{"formula": "Janus PtSSe", "sg": "P3m1", "case": "neutral S vacancy (V_S), supercell size: 27 atoms", "xc": "GGA-PBE", "remark": "doubtful", "density of states N(E) averaged over approximately EF ± 0.4 eV [states/eV per atom]": 0.275}
{"formula": "ZrWGa6", "sg": "C2/m", "xc": "GGA-PBE", "density of states N(E) averaged over approximately EF ± 0.4 eV [states/eV per atom]": 0.335}
{"formula": "TiVO4", "sg": "Cmmm", "case": "neutral O vacancy (next to 2 Ti and 1 V), 24-atom cell", "xc": "GGA-PBEsol", "density of states N(E) averaged over approximately EF ± 0.4 eV [states/eV per atom]": 0.483, "degree of spin polarisation around EF [%]": 80.02, "total spin moment ms of the cell [μ_B]": 5.997, "largest single-site spin moment (m_max) [μ_B]": 1.039}
{"formula": "Si3 Sn1", "sg": "P-6m2", "case": "neutral Si vacancy (V_Si) (next to 1 Si and 3 Sn), supercell size: 32 atoms", "xc": "DFT-LDA", "density of states N(E) averaged over approximately EF ± 0.4 eV [states/eV per atom]": 0.190}
{"formula": "Ca1 Mn1 Si1", "sg": "P4/nmm", "case": "Al on the Si site (Al_Si), Al doping level: 25%", "xc": "GGA-PBEsol", "density of states N(E) averaged over approximately EF ± 0.4 eV [states/eV per atom]": 0.770, "degree of spin polarisation around EF [%]": -28.19, "total spin moment ms of the cell [μ_B]": 8.113, "largest single-site spin moment (m_max) [μ_B]": 2.000}
{"formula": "Fe", "sg": "Fm-3m", "case": "Cu substituting for Fe, 1 in 27", "xc": "GGA-PBE", "remark": "doubtful", "density of states N(E) averaged over approximately EF ± 0.4 eV [states/eV per atom]": 1.576}
{"formula": "As2 Mo1", "sg": "I4/mmm", "case": "neutral interstitial H atom (Hᵢ), supercell size: 27 atoms", "xc": "DFT-LDA", "density of states N(E) averaged over approximately EF ± 0.4 eV [states/eV per atom]": 0.622}
{"formula": "Al1 Cu1 Ru1", "sg": "Fmmm", "case": "neutral Ru on the Cu site (Ru_Cu), supercell size: 24 atoms", "xc": "GGA-PBE", "density of states N(E) averaged over approximately EF ± 0.4 eV [states/eV per atom]": 0.607}
{"formula": "Bi1 N2 S1 Ta1", "sg": "P-6m2", "case": "Pb on the Bi site (Pb_Bi), Pb doping level: 16.7%", "xc": "r2SCAN meta-GGA", "density of states N(E) averaged over approximately EF ± 0.4 eV [states/eV per atom]": 0.168}
{"formula": "Hf1 Nb2 Si4 Ti1", "sg": "R3m", "case": "neutral Nb vacancy (V_Nb) (site 1 of 2), supercell size: 32 atoms", "xc": "LAK", "density of states N(E) averaged over approximately EF ± 0.4 eV [states/eV per atom]": 0.450}
{"formula": "rock-salt HfC", "case": "W on the Hf site (W_Hf), W doping level: 12.5%", "xc": "GGA-PBEsol", "density of states N(E) averaged over approximately EF ± 0.4 eV [states/eV per atom]": 0.228}
{"formula": "ZrTi3Si8", "sg": "C222", "case": "neutral Si-on-Ti antisite (site 2 of 2), 24-atom cell", "xc": "GGA-PBE", "density of states N(E) averaged over approximately EF ± 0.4 eV [states/eV per atom]": 0.427}
{"formula": "Cu3 Ni2", "sg": "R-3m", "xc": "GGA-PBEsol", "density of states N(E) averaged over approximately EF ± 0.4 eV [states/eV per atom]": 0.864, "degree of spin polarisation around EF [%]": -14.39}
{"formula": "Si4 Ti1 Zr1", "sg": "F222", "case": "neutral Si vacancy (V_Si) (next to 9 Si, 2 Ti and 3 Zr), supercell size: 36 atoms", "xc": "GGA-PBEsol", "density of states N(E) averaged over approximately EF ± 0.4 eV [states/eV per atom]": 0.424}
{"formula": "Li4Ag2PbBi", "sg": "R3m", "case": "Al substituting for Li (next to 4 Ag and 4 Li), 1 in 16", "xc": "r2SCAN+SOC", "density of states N(E) averaged over approximately EF ± 0.4 eV [states/eV per atom]": 0.163}
{"formula": "C11b WSi₂", "case": "Ga on the Si site (Ga_Si), sublattice concentration 1/18", "xc": "GGA-PBE", "remark": "doubtful", "density of states N(E) averaged over approximately EF ± 0.4 eV [states/eV per atom]": 0.175}
{"formula": "O4 Ta1 V1", "sg": "I-4m2", "xc": "GGA-PBE", "remark": "doubtful", "density of states N(E) averaged over approximately EF ± 0.4 eV [states/eV per atom]": 0.440, "degree of spin polarisation around EF [%]": 91.65}
{"formula": "Mo1 Nb2 S8 W1", "sg": "Pmm2", "xc": "PBE+D3(BJ)", "remark": "doubtful", "density of states N(E) averaged over approximately EF ± 0.4 eV [states/eV per atom]": 0.441}
{"formula": "BaHfSbBi", "sg": "R3m", "case": "neutral Ba-on-Hf antisite, 28-atom cell", "xc": "r2SCAN+rVV10", "density of states N(E) averaged over approximately EF ± 0.4 eV [states/eV per atom]": 0.274}
{"formula": "Pt3SSe5", "sg": "R3", "xc": "GGA-PBE", "density of states N(E) averaged over approximately EF ± 0.4 eV [states/eV per atom]": 0.183}
{"formula": "C4 Ge3 Si7", "sg": "R3m", "case": "P on the C site (P_C) (site 4 of 4), P doping level: 25%", "xc": "TPSS", "density of states N(E) averaged over approximately EF ± 0.4 eV [states/eV per atom]": 0.263}
{"formula": "fluorite-type Al₂Cu", "sg": "Fm-3m", "xc": "r2SCAN meta-GGA", "density of states N(E) averaged over approximately EF ± 0.4 eV [states/eV per atom]": 0.287}
{"formula": "Zr2Ge2PCl", "sg": "P4mm", "case": "neutral Cl-on-P antisite, 24-atom cell", "xc": "GGA-PBE", "remark": "doubtful", "density of states N(E) averaged over approximately EF ± 0.4 eV [states/eV per atom]": 0.352}
{"formula": "Co2 Fe5", "sg": "Fmmm", "case": "Zn on the Co site (Zn_Co), Zn doping level: 12.5%", "xc": "r2SCAN meta-GGA", "density of states N(E) averaged over approximately EF ± 0.4 eV [states/eV per atom]": 0.551, "degree of spin polarisation around EF [%]": -50.86, "total spin moment ms of the cell [μ_B]": 66.33, "largest single-site spin moment (m_max) [μ_B]": 2.880}
{"formula": "hexagonal HfB₂", "case": "Sc on the Hf site (Sc_Hf), sublattice concentration 1/8", "xc": "LAK", "density of states N(E) averaged over approximately EF ± 0.4 eV [states/eV per atom]": 0.089}
{"formula": "Mo1 P3 Ta1 W1", "sg": "Amm2", "case": "neutral W on the Ta site (W_Ta), supercell size: 30 atoms", "xc": "DFT-LDA", "density of states N(E) averaged over approximately EF ± 0.4 eV [states/eV per atom]": 0.407}
{"formula": "Nb3 Ta1", "sg": "Fm-3m", "xc": "GGA-PBEsol", "density of states N(E) averaged over approximately EF ± 0.4 eV [states/eV per atom]": 1.339, "highest zone-center phonon frequency of the computed cell [1/cm]": 211.9, "mixing enthalpy (reference states: Nb and Ta, both in space group Im-3m) [meV/atom]": -1.479}
{"formula": "Ge5 Li18 Si3", "sg": "P3m1", "xc": "PW91", "density of states N(E) averaged over approximately EF ± 0.4 eV [states/eV per atom]": 0.203, "excess enthalpy over a mechanical mixture of P63/mmc Li₉Ge₄ and P63/mmc Li₉Si₄ [meV/atom]": 3.033}
{"formula": "CsOs2O6", "sg": "I41/amd", "case": "Sr substituting for Cs, 1 in 4", "xc": "GGA-PBEsol", "density of states N(E) averaged over approximately EF ± 0.4 eV [states/eV per atom]": 0.565}
{"formula": "Co1 Ta1 W2", "sg": "F-43m", "xc": "GGA-PBEsol", "remark": "not the ground state", "density of states N(E) averaged over approximately EF ± 0.4 eV [states/eV per atom]": 0.783, "degree of spin polarisation around EF [%]": -0.92, "largest single-site spin moment (m_max) [μ_B]": 1.320}
{"formula": "Co3 Ta1 Ti2", "sg": "Cm", "case": "Nb on the Ta site (Nb_Ta) (11-fold site), Nb doping level: 16.7%", "xc": "r2SCAN meta-GGA", "density of states N(E) averaged over approximately EF ± 0.4 eV [states/eV per atom]": 0.888}
{"formula": "famatinite Cu3SbS4", "sg": "I-42m", "case": "Si substituting for Sb, 1 in 4", "xc": "GGA-PBEsol", "density of states N(E) averaged over approximately EF ± 0.4 eV [states/eV per atom]": 0.298}